crystal	symmetry	case	functional	remark	result	lab value
LaMnSi2	Cmcm	-3% biaxial strain in the (100) plane, other dimensions held	PET-OMat-S (machine-learned potential)	-	energy relative to the unstrained cell 26.69 meV/atom; mean in-plane stress, positive in tension -8.194 GPa	-
hexagonal MnNiGe	P63/mmc	-2% biaxial strain in the (0001) plane	SevenNet-l3i5 (machine-learned potential)	-	volume 12.3 Å³ per atom	-
GaB2As3	Imm2, #44	(001)-plane biaxial strain: +0.5%	PET-OMat-S (machine-learned potential)	without LO-TO splitting	highest zone-center phonon frequency 616 cm⁻¹	-
Fe3SnSi	R3m, #160	-	PET-OMat-S (machine-learned potential)	-	lowest optical phonon at the zone centre (negative if imaginary) 89.30 cm⁻¹	-
Cd2ZnN2	I4/mmm, #139	-1.5% [110] uniaxial strain	PET-OMAD-S (machine-learned potential)	-	energy relative to the unstrained cell 0.887 meV/atom; uniaxial stress, positive in tension -1.334 GPa	-
GeBi4Te7	P-3m1, #164	under 6 GPa	rVV10	without LO-TO splitting	highest zone-center phonon frequency 159 cm⁻¹	-
Nd2NiO4	I4/mmm, #139	(110)-plane biaxial strain: +2%	PBEsol	-	strain normal to the (110) plane -1.118 %	-
baddeleyite-type hafnium dioxide	-	(001)-plane biaxial strain: +2.4%	r²SCAN+rVV10	-	mean electron effective mass 1.45 electron masses	-
kesterite-type copper zinc tin selenide	-	-	r2SCAN	-	formation energy -0.48 eV per atom	formation enthalpy -391.91 kJ/mol (298 K, calorimetry from elements)
ZnTa2O6 (zinc tantalate)	C2/m, #12	-	PBE0@PBE	-	computed band gap 6.50 eV	ZnTa2O6 (Pbcn): band gap 4.36 eV
KTaO3 (potassium tantalum oxide)	Pm-3m, #221	-	PBE	-	computed band gap 2.16 eV	band gap 3.6 eV (perovskite)
MnFe3	C2/m, #12	+3% [001] uniaxial strain	PBE	doubtful	energy relative to the unstrained cell 12.64 meV/atom	-
GeSi2N4	P2_1/m, #11	(100)-plane biaxial strain: +0.5%	GFN1-xTB (tight binding)	-	volume 11.9 Å³ per atom	-
ordered Mg0.5Hg0.5S	R3m, #160	-	LDA	-	elastic constant C13 42.42 GPa; elastic constant C33 88.77 GPa; elastic constant C44 14.22 GPa	-
Li3Ag	Fm-3m, #225	+2.4% biaxial strain parallel to (001), zero out-of-plane strain	PBEsol	-	lowest optical phonon at the zone centre (negative if imaginary) 156.5 cm⁻¹	-
body-centered cubic elemental tin	-	-	GFN1-xTB (tight binding)	-	energy relative to the P63/mmc structure -1163 meV/atom	-
ZrNb2N3	P-62m, #189	-	r2SCAN	-	computed band gap 0.00 eV	-
ordered W0.5Mo0.5C	P6_3/mmc, #194	(0001)-plane biaxial strain: +1.5%	LDA	-	density of states within about 0.2 eV of the Fermi level 0.318 states/eV per atom	-
Li2Ga2SSe3	P3m1	on the lattice of In2Ga2SSe3	PBE+D3(BJ)	-	lowest optical phonon at the zone centre (negative if imaginary) -126.4 cm⁻¹	-
Ti4CN3	C2/m, #12	(001)-plane biaxial strain: +2.25%	r2SCAN	-	lattice constant a 10.23 Å; lattice constant b 3.080 Å; lattice constant c 5.164 Å; density 5.093 g/cm³; mean distance to the nearest neighbour 2.117 Å; shortest distance from C to its first shell of neighbours 2.110 Å	-
PtNiSi	F-43m, #216	under 20 GPa	PET-OMat-S (machine-learned potential)	without LO-TO splitting	highest zone-center phonon frequency 319 cm⁻¹	-
Ni6AuCu2Sn3	P-3m1, #164	-	MACE-MPA-0 (machine-learned potential)	-	volume 13.9 Å³ per atom	-
Li2Ga2SeTe3	Fmm2	at 4.5 GPa	PBE	-	lattice constant a 6.470 Å; lattice constant b 10.81 Å; lattice constant c 10.40 Å; density 5.616 g/cm³; mean distance to the nearest neighbour 2.685 Å; mean distance from the Li site to its 10 nearest neighbours 3.183 Å	-
Sc4Pt5Ni2Ge2	Pbam, #55	-	PBE	-	volume 16.3 Å³ per atom	-